When SnPbCd2Zn4Te8 (Pm) (biaxial ε∥ = -1.2%, (010) plane) is calculated with GGA-PBE, the atomic volume is 33.3 A^3/atom.
When CdHgSe2 (P-4m2) (at 2 GPa) is calculated with GGA-PBEsol, the atomic volume is 28.1 A^3/atom.